Computed values

r2SCAN gives Au<sub>5</sub>Pd<sub>6</sub>Y (Cmmm) an abs. cross section per particle volume (small sphere in water, 400–700 nm) of 16 μm²/μm³ and an abs. cross section per particle volume (small sphere in water, 700–1350 nm) of 5.7 μm²/μm³.